According to PET-OMAD-S (machine-learned potential), Ga₂CS in P3m1 has a K0 of 90 GPa.
At the GFN1-xTB (tight binding) level, WMoS₂Se₂ in P3m1 (biaxial ε∥ = +1.5%, (0001) plane) (remark: without LO-TO splitting) shows a highest Γ-point phonon frequency of 407 cm-1.